* hydrogen interstitial (H_i) in amorphous Ga-Zn oxide with Ga:Zn = 5:1, 174-atom supercell, sample 2: r2SCAN + transition-state theory (remark: a learned potential made the glass; the activation energy is too high, to judge by measurements) activation energy Ea for diffusion of the defect with charge +1 between 100 and 400 °C 0.68 eV, log10 of the diffusion pre-exponential factor D0 in cm²/s, charge state +1, 100 to 400 °C -3.1
* O-site vacancy in amorphous quaternary In–Ga–Zn–O, In:Ga:Zn = 2:3:1, 174-atom supercell, sample 4: DD-PBE0 + transition-state theory with r2SCAN prefactors (remark: a learned potential made the glass; not checked against measurements; corrected for the glass's own relaxation) activation energy Ea for diffusion of the defect with charge +2 between 100 and 400 °C 1.28 eV, log10 of the diffusion pre-exponential factor D0 in cm²/s, charge state +2, 100 to 400 °C -0.7
* interstitial H in amorphous In-Ga-Zn oxide (In:Ga:Zn = 2:1:1), 171-atom sample no. 3: HSE06 + transition-state theory with r2SCAN prefactors (remark: a learned potential made the glass; the activation energy is too high, to judge by measurements) activation energy Ea for diffusion of the defect with charge +1 between 100 and 400 °C 1.27 eV, log10 of the diffusion pre-exponential factor D0 in cm²/s, charge state +1, 100 to 400 °C -0.7
* a-In-Sn-Zn-O (In:Sn:Zn = 3:1:2) containing an H_i defect, sample average: DD-PBE0 + transition-state theory with r2SCAN prefactors (remark: a learned potential made the glass; the activation energy is too high, to judge by measurements on In-Ga-Zn oxides) activation energy Ea for diffusion of the defect with charge +1 between 100 and 400 °C 1.09 eV